Computed values

[ωB97M-V//ωB97X-D3(BJ)] gaseous Si(CH2SiMe3)(OMe)3, name: trimethoxy(trimethylsilylmethyl)silane: energy change on geometry relaxation after vertical ionization of the neutral (cation breaks into loosely associated fragments) = -1.46 eV
[ωB97M-V//ωB97X-D3(BJ)] gas-phase ion-pair formation e⁻ + RhCp(PH3) → Rh(PH3)⁺ + Cp⁻ + e⁻ (remark: not checked against measurements; a ground state's spin is unsure): thermodynamic threshold energy at 0 K = 7.82 eV
[r2SCAN + transition-state theory with a kT/h prefactor] regular O atom near the a-HfO2/a-In2O3 interface, 0.0 Å into the amorphous HfO2 from interface 1, total charge +1, reaction: O-H → H on another O, sought towards the channel's middle (remark: one path at one site in one model; may include a change elsewhere in the stack; not checked against measurements): lg(kf/s⁻¹), ZPE-corrected, at 125 °C = 10.7, lg(kf/s⁻¹), ZPE-corrected, at 400 °C = 11.8, common logarithm of the zero-point-corrected back-reaction rate in s⁻¹ at 125 °C = 3.7, common logarithm of the zero-point-corrected back-reaction rate in s⁻¹ at 400 °C = 7.7
[ωB97M-V//ωB97X-D3(BJ)] gas-phase dissociative electron attachment e⁻ + GeH2(OMe)2 → GeH2(OMe)⁻ + OCH3 (remark: not checked against measurements): thermodynamic threshold energy at 0 K = 1.96 eV
[r2SCAN+rVV10//rev-vdW-DF2] CH3CHCH2 adsorbate on the Hf/N-terminated HfN(100) facet (remark: the same calculation in rev-vdW-DF2 missed its lab check on binding energies; the program warned about an electronic state): free energy of adsorption with harmonic vibrational contributions at 200 °C and 10 Pa = -0.18 eV, free energy of adsorption with harmonic vibrational contributions at 300 °C and 10 Pa = 0.09 eV, free energy of adsorption with harmonic vibrational contributions at 400 °C and 10 Pa = 0.35 eV
[r2SCAN+rVV10] pseudomorphic Ru film on monolayer WS2, 3 monolayers: vacuum level relative to the Fermi level = 4.35 eV, minimum interatomic distance between the first monolayer and substrate S = 2.27 Å, average Bader charge of the first-layer atoms = 0.05 e, surface-layer spin moment per atom, magnitude, from Hirshfeld analysis = 1.83 Bohr magnetons, d-band center of the topmost atomic layer (EF = 0) = -1.36 eV
[ωB97M-V//ωB97X-D3(BJ)] gas-phase ion-pair formation e⁻ + Nb(O)Me → NbMe⁺ + O⁻ + e⁻ (remark: not checked against measurements; unsure, as CCSD(T) disagrees): thermodynamic threshold energy at 0 K = 12.61 eV
[PBEsol on r2SCAN geometries] substitutional Au on the Ta site in amorphous Ta50Si20N30, arithmetic mean over sites (remark: not checked against measurements; a learned potential made the glass): energy of substitution with Au and Ta chemical potentials taken from the bulk elements = 2.09 eV
[detailed balance with unit sticking on RPBE//rev-vdW-DF2] WOF2/W(110) (remark: the same calculation in rev-vdW-DF2 missed its lab check on binding energies): log10(kd/s⁻¹) for desorption at 200 °C = -19.9, log10(kd/s⁻¹) for desorption at 300 °C = -13.4, log10(kd/s⁻¹) for desorption at 400 °C = -8.8
[r2SCAN-D4//ωB97X-D3(BJ)] gaseous [GaBr3]2, name: gallium tribromide dimer (remark: not checked against measurements): adiabatic ionization energy (AIE) = 9.35 eV, vertical electron affinity EA_v = 1.26 eV, EA_ad (rearranged anion structure) = 2.63 eV, anion VDE (rearranged anion structure) = 4.58 eV
[scalar-relativistic r2SCAN] an isolated pair of neutral Ar and Ni atoms, lowest electronic state found, the interaction energy over the bare nuclei's repulsion (remark: not checked against measurements): V(r)/[Z₁Z₂e²/(4πε₀r)] at a separation of 0.2 Å = 0.262, V(r)/[Z₁Z₂e²/(4πε₀r)] at a separation of 0.25 Å = 0.204, V(r)/[Z₁Z₂e²/(4πε₀r)] at a separation of 0.3 Å = 0.158, V(r)/[Z₁Z₂e²/(4πε₀r)] at a separation of 0.35 Å = 0.124, V(r)/[Z₁Z₂e²/(4πε₀r)] at a separation of 0.4 Å = 0.0986, V(r)/[Z₁Z₂e²/(4πε₀r)] at a separation of 0.45 Å = 0.0804
[RPBE at r2SCAN's lattice] diamond cubic Si [Fd-3m], As on Si's site next to interstitial C, charge -1, Cs symmetry: mean C–Si distance over 2 neighbors of the defect C atom in a 64-site cell with one k-point = 1.816 Å
[optB88-vdW//rev-vdW-DF2] reaction Rh(CH3C(O)CC(CH3)O)(acac)2* → Rh(acac)2* + CH3C(O)CC(CH3)O* on Al/Rh-terminated RhAl(110), acac: acetylacetonate (remark: the same calculation in rev-vdW-DF2 missed its lab check; the surface itself rearranges; close to its periodic image, so may depend on the cell's size; the barrier may be too low, as DFT didn't follow the whole path; the barrier may be far too high, as the path may not begin at the reactant's lowest pose; the saddle is mainly another motion than the bond's breaking): intrinsic activation energy of the surface step, from the adsorbed reactant = 1.12 eV
[r2SCAN ΔSCF on r2SCAN+rVV10 geometries] bare β-Si3N4(0001), C atom (bonded to H and 2 C, and to N of the surface) of intact adsorbed pyridine, coverage 0.67 per nm² (remark: not checked against measurements; the surface is metastable, as it has a lower form): core-level C 1s binding-energy shift (relative to C bonded to H and 2 C in gaseous pyridine, 1.39 and 1.39 Å from its heavy neighbours) = 0.53 eV, initial-state part of the C 1s shift (relative to C bonded to H and 2 C in gaseous pyridine, 1.39 and 1.39 Å from its heavy neighbours) = 1.96 eV, final-state (screening) part of the C 1s shift (relative to C bonded to H and 2 C in gaseous pyridine, 1.39 and 1.39 Å from its heavy neighbours) = -1.43 eV
[HSE06 on r2SCAN geometries] amorphous In-Ga-Zn oxide (In:Ga:Zn = 5:1:3), In atom (bonded to 5 O at 2.05 to 2.32 Å), defect-free, quenched sample 1 (remark: such values missed their lab check, which had only other elements; a learned potential made the glass): C_Q (e²qQ/h) of ¹¹⁵In = 326 MHz
[PBEsol] polar orthorhombic (Pca21) ZrO2 with Ce on 6.25% of the cation sites, clamped to the polar phase's (001) plane at -3% biaxial strain, in its own lowest orientation, one quasi-random Zr30Ce2O64 cell (remark: not checked against measurements): shortest axis of the pseudocubic unit cell = 4.925 Å, intermediate edge length of the pseudocubic cell = 5.115 Å, longest pseudocubic lattice parameter = 5.335 Å
[rev-vdW-DF2] clean Si0.75Ge0.25(001)-2×1, band of the bend of SiH bonded to Ge and two Si (2 modes per cell) at the reacting site after the step GeH4(g) → GeH3* + H* (at the two atoms of one dimer (bare Si and bare Si)), A_cell = 2.4 nm² (remark: the product may have lower forms): intensity-weighted ⟨ν̃_harm⟩ = 587 1/cm
[PBE0-D3(BJ)//ωB97X-D3(BJ)] gas-phase dissociation Et2S2 → CH3CH2S + CH3CH2S, parent molecule: diethyl disulfide (remark: not checked against measurements): bond dissociation energy (BDE) at 0 K = 2.76 eV
[r2SCAN] amorphous InGaZnO4 of low density (5.24 g/cm³), O atom (bonded to 2 In and 1 Zn; 3.49 Å from the defect) at interstitial H (charge -1; as a hydroxyl; nearest metals Zn at 2.5 Å, In at 2.7 Å, In at 2.7 Å, Zn at 3.1 Å and In at 3.3 Å) (remark: such values missed their lab check; a learned potential made the glass; it may ionize in a larger cell; metals trap two of the electrons, and in HSE06 such forms are almost never as stable as charge +1; includes a lasting rearrangement of the glass): ¹⁷O C_Q = 5.84 MHz, quadrupolar asymmetry parameter ηQ = 0.53
[B2GP-PLYP-D3(BJ)//ωB97X-D3(BJ)] gas-phase dissociative ionization e⁻ + ZnCl(StBu) → Zn(StBu)⁺ + Cl + 2 e⁻ (remark: not checked against measurements): thermodynamic threshold energy at 0 K = 11.94 eV
[RPBE] Ge DB (Ge_2Si back-bonded) near SiO2/relaxed Si0.25Ge0.75(001), 0.5 Å into the Si0.25Ge0.75 from interface 2, total charge 0, reaction: Ge• + H2 → Ge-H + H (remark: one path at one site in one model; the released atom ends up bonded, not free; more than one step, with one saddle converged; the same calculation in HSE06 missed its lab check): activation energy of the forward reaction = 1.70 eV
[r2SCAN+rVV10] Me2S2 adsorbed on α-cristobalite SiO2(101) with 4.9 single silanols per nm², coverage 0.61 per nm², intact: deformation energy of the surface = 0.14 eV, adsorbate contribution to the deformation energy = 0.01 eV, interaction energy between the deformed adsorbate and the deformed surface = -0.75 eV, change in nonlocal dispersion energy on adsorption = -0.23 eV
[RPBE//rev-vdW-DF2] the reaction IrCl3* + H* → IrCl2* + HCl* on Si-terminated IrSi(011) (axes b < a < c) (remark: this method puts whole depositions too far uphill; a bond is so stretched that an adsorbate may be little more than its pieces): ΔE of reaction with adsorbates at infinite separation = 0.30 eV
[LAK on r2SCAN geometries] non-crystalline Ga-Zn oxide of metal composition Ga:Zn = 5:1, O atom (bonded to 3 Ga; to 4 Ga without the defect; 3.97 Å from the defect) at interstitial H (charge +1; as a hydroxyl; nearest metals Ga at 2.3 Å, Ga at 2.4 Å, Zn at 2.4 Å, Ga at 2.7 Å and Ga at 2.8 Å) (remark: such values missed their lab check; a learned potential made the glass): ¹⁷O C_Q = 2.78 MHz
[HSE06 on r2SCAN+rVV10 geometries] free-standing HfO2 slab (parent phase: polar orthorhombic Pca21, orientation: (001), cation layers: 4), P ∥ c, 2 H2O(ads) per face and 1 H⁺ transferred (+ face → − face) per 26 Å² cell (remark: not checked against measurements; sensitive to the arrangement of H; the k-mesh can miss a band edge): Eea relative to the bulk conduction-band edge (positively polarised face) = 0.68 eV, electron affinity χ of the negatively poled surface, referenced to the bulk conduction band minimum = 0.04 eV
[PBE0-D3(BJ) on r2SCAN+rVV10 geometries] non-crystalline Al3O3N, one Ar atom, limiting constriction of one cell, 6 Al/2 N/4 O ring, centered 0.66 Å from the closest atom of the pristine network, d_min(Ar–Al) = 2.27 Å (remark: not checked against measurements; a learned potential made the glass; bonds of the glass change): ETS − E_gas for permeation (TS: highest point of the easiest path through the glass, gas: free-gas reference state) = 5.45 eV, diffusion activation energy ED (maximum along the most favourable pathway through the glass, measured from the most stable site) = 3.24 eV
[r2SCAN with semicore states] amorphous mixed oxide of indium, gallium and zinc in the atomic proportions 2:1:2, O atom (bonded to 2 In and 2 Zn at 1.95 to 2.23 Å), defect-free, melt-quenched sample 3 (remark: such values missed their lab check; a learned potential made the glass): ¹⁷O C_Q = 1.95 MHz
[optB88-vdW//rev-vdW-DF2] H atom transfer from adsorbed CHCHNH to the Si-terminated NiSi2(111) surface, leaving CHCHN* (remark: the same calculation in rev-vdW-DF2 missed its lab check): intrinsic activation energy of the surface step, from the adsorbed reactant = 1.23 eV
[r2SCAN] non-crystalline Ga-Zn oxide of metal composition Ga:Zn = 1:1, Ga atom (bonded to 4 O; 2.56 Å from the defect) at interstitial H (charge +1; as a hydroxyl; nearest metals Ga at 2.4 Å, Ga at 2.6 Å, Zn at 2.6 Å, Zn at 2.6 Å and Zn at 2.6 Å) (remark: such values missed their lab check; a learned potential made the glass; includes a lasting rearrangement of the glass): nuclear quadrupole coupling constant C_Q of ⁷¹Ga = 25.7 MHz, quadrupolar asymmetry parameter ηQ = 0.55
[TASK] near-interface oxygen vacancy in a-Al2O3/a-InGaZnO4, site in the amorphous InGaZnO4 film, 5.1 Å off interface 1, bonds to 2 gallium and 2 zinc (remark: one site in one model; includes a wider rearrangement of the stack; not converged with the cell's size; a lower structure may be missing; the same calculation in HSE06 missed its lab check): effective electron correlation energy, U_eff, of the defect in charge state +1 = -1.88 eV
[r2SCAN] amorphous In-Ga-Zn oxide (In:Ga:Zn = 4:1:1), O atom (of those within 4 Å) whose 1s level changes most at an O vacancy holding two H (charge 0) (remark: such values missed their lab check; a learned potential made the glass; some sites include a lasting rearrangement of the glass): ¹⁷O NMR quadrupolar coupling magnitude abs(C_Q), averaged over 4 sites = 3.78 MHz, lower end of the range of ¹⁷O C_Q magnitudes across 4 sites = 2.72 MHz, maximum absolute nuclear quadrupole coupling constant C_Q of oxygen-17 among 4 sites = 4.49 MHz, standard deviation (1σ) of the magnitude of the ¹⁷O quadrupolar coupling constant C_Q over 4 sites = 0.82 MHz
[transition-state theory on r2SCAN+rVV10] amorphous Al2O3 with 7.2 OH/nm², MoO2Cl2 adsorbed on a full inhibitor layer of hexamethyldisilazane (bound by SiMe3(NHSiMe3) + H* → SiC3H9* + SiC3H11N; 2.7 per nm²), less one molecule per cell,, slab cell with a surface area of 1.11 nm² (remark: not checked against measurements; one patch of a glass that a learned potential made; the slab has a lower form; with estimated vibrations): Arrhenius parameter Ea of molecular desorption at 400 °C = 1.24 eV, log10 of the prefactor of molecular desorption in s⁻¹ at 400 °C = 17.8, log10 of the rate constant for non-dissociative desorption in s⁻¹ at 250 °C = 5.8, log10 of the rate constant for non-dissociative desorption in s⁻¹ at 400 °C = 8.5, log10 of the rate constant for non-dissociative desorption in s⁻¹ at 550 °C = 10.2